r²SCAN run on Fe3Ir2Rh4 in #12 finished: Fe 3d electron count per atom (filled states) = 6.5, occupied Fe 3d band center relative to the Fermi level = -3.45 eV, Rh 4d electron count per atom (filled states) = 8.3, occupied Rh 4d band center relative to the Fermi level = -2.99 eV, Ir 5d electron count per atom (filled states) = 7.9, occupied Ir 5d band center relative to the Fermi level = -3.57 eV
r²SCAN run on InLa2Ni in #123 finished: optical absorption per unit volume of a small spherical particle in water between 400 and 700 nm = 17 μm²/μm³, optical absorption per unit volume of a small spherical particle in water between 700 and 1350 nm = 5.2 μm²/μm³
r²SCAN run on CaCuNiZn in #160 finished: principal EFG component Vzz at the Zn site = 7.91 ×10²¹ V/m², quadrupole asymmetry parameter for zinc = 0.00, magnitude of e²qQ/h at the Zn site = 23.3 MHz, maximum zinc nuclear quadrupole resonance (NQR) frequency = 7.00 MHz
r2SCAN+U run on cubic perovskite F3KV finished: shear elastic modulus = 37.5 GPa, Young's modulus (Y) = 96.6 GPa, negative ratio of transverse to axial strain = 0.29, density = 3.45 g cm⁻³, bulk modulus under hydrostatic loading = 75.4 GPa, universal anisotropy = 1.6
r2SCAN+rVV10 run on C7H3N2O6Rb in C2/c finished: electron band mass = 3.40 mₑ
r2SCAN+U run on SrFeOsO6 in P312 finished: principal EFG component Vzz at the Sr site = -2.21 ×10²¹ V/m², quadrupole asymmetry parameter for strontium = 0.00, magnitude of e²qQ/h at the Sr site = 16.3 MHz, maximum strontium nuclear quadrupole resonance (NQR) frequency = 2.71 MHz, principal EFG component Vzz at the Fe site = 0.83 ×10²¹ V/m², quadrupole asymmetry parameter for iron = 0.01
r2SCAN+U+rVV10 run on Cl6KLi2Ti in #2 finished: volume per atom = 24.8 A^3/atom
r²SCAN run on ScPd6Zn in P4/mmm finished: smallest palladium–palladium separation d_min = 2.72 Å, dNN(Pd–Zn) = 2.75 Å, dNN(Sc–Pd) = 2.77 Å
r2SCAN+rVV10 run on C8H12O5 in #2 finished: average C Bader charge = 0.43 e, average H Bader charge = 0.11 e, average O Bader charge = -0.95 e
r²SCAN run on CaO6TeV in #163 finished: basal-plane hole effective mass = 14 mₑ, hole mass parallel to the c-axis = 20 mₑ
r²SCAN run on AgCd3PS6 in #9 finished: dNN(P–S) = 2.04 Å, dNN(Cd–S) = 2.48 Å, dNN(Ag–S) = 2.53 Å
r2SCAN+rVV10 run on CuLaSSrTe2 in #63 finished: electron density-of-states effective mass = 0.60 mₑ, effective DOS Nc (T = 300 K) = 1.2e+19 per cm³, energy separation between the two lowest conduction bands = 0.45 eV, effective mass of holes = 0.87 mₑ, density-of-states mass md* for holes = 1.5 mₑ, valence-band effective DOS at room temperature = 4.4e+19 per cm³
r²SCAN run on Ti3CoPt2 in P4/mmm finished: optical absorption per unit volume of a small spherical particle in water between 400 and 700 nm = 14 μm²/μm³, optical absorption per unit volume of a small spherical particle in water between 700 and 1350 nm = 4.2 μm²/μm³
r²SCAN run on K5HF4 in R-3m finished: volume per atom = 19.4 A^3/atom
r²SCAN run on HfNb6Ta5 in #71 finished: bulk elastic modulus = 176 GPa
r2SCAN+rVV10 shifted to the HSE06 gap run on Ag2AsBr6Li in #146 finished: ordinary refractive index at 589 nm = 2.44, n (E ∥ c, λ = 589 nm) = 2.42
r²SCAN run on Ca2GaP3Pd7 in #119 finished: Im ε_inter at ħω = 3 eV = 9.0, Im ε_inter at ħω = 5 eV = 5.7
r²SCAN run on Y3Co4B4C3 in I4/mmm finished: logarithmic volume derivative of the magnetic moment = 2.80, bulk modulus under hydrostatic loading = 171 GPa
r²SCAN run on F8RaSc2 in #12 finished: average Bader volume of Ra = 24.5 Å^3, average Bader volume of Sc = 8.2 Å^3, average Bader volume of F = 12.4 Å^3
r²SCAN run on As2HfO7 in #14 finished: electron density-of-states effective mass = 0.58 mₑ, effective DOS Nc (T = 300 K) = 1.1e+19 per cm³, energy separation between the two lowest conduction bands = 0.25 eV, effective mass of holes = 42 mₑ, density-of-states mass md* for holes = 20 mₑ, valence-band effective DOS at room temperature = 2.2e+21 per cm³
GW (G0W0@r2SCAN) run on Ca5O6V in #12 finished: calculated bandgap = 3.27 eV
r²SCAN run on La4O2Sn3Sr2 in #139 finished: magnitude of e²qQ/h at the La site = 39.3 MHz, maximum lanthanum nuclear quadrupole resonance (NQR) frequency = 8.18 MHz, principal EFG component Vzz at the O site = 0.87 ×10²¹ V/m², quadrupole asymmetry parameter for oxygen = 0.00, magnitude of e²qQ/h at the O site = 0.541 MHz, maximum oxygen nuclear quadrupole resonance (NQR) frequency = 0.162 MHz
r2SCAN+rVV10 run on Cs6OPo2 in #164 finished: Cs 5p electron count per atom (filled states) = 5.9, mean energy of the filled cesium 5p states measured from the valence band edge = -8.77 eV, Po 6p electron count per atom (filled states) = 5.3, mean energy of the filled polonium 6p states measured from the valence band edge = -0.51 eV, O 2p electron count per atom (filled states) = 5.4, mean energy of the filled oxygen 2p states measured from the valence band edge = -0.22 eV
r2SCAN+rVV10 run on AgTe5 in #63 finished: Ag 4d partial density of states at the Fermi level per eV per Ag atom = 0.15, Te 5s partial density of states at the Fermi level per eV per Te atom = 0.028, Te 5p partial density of states at the Fermi level per eV per Te atom = 0.55